Crystal & Space group & System & Method & Remark & Result \\
\hline
Ag2HgSnSe4 & Pmn21 & -1% uniaxial strain along [001] & SOGGA & - & strain energy 0.486 meV atom⁻¹; uniaxial stress (+ tensile, − compressive) -0.570 GPa \\
calcium iridate & P6$_{3}$22 & +1.5% isotropic strain within the (0001) plane & OFR2 & doubtful & strain energy 3.541 meV atom⁻¹ \\
SnGe$_{3}$Se$_{2}$Te$_{2}$ & R3m & uniaxial strain ε = -2.25% along [1$\bar{1}$00] & r2SCAN+rVV10 & - & strain energy 2.801 meV atom⁻¹; uniaxial stress (+ tensile, − compressive) -1.475 GPa \\
Hf2Ti3CN4 & I4mm & -2% biaxial strain in the (110) plane & CHGNet 0.3.0 (machine-learned potential) & - & strain energy 9.619 meV atom⁻¹; average in-plane normal stress (+ tensile, − compressive) -7.502 GPa \\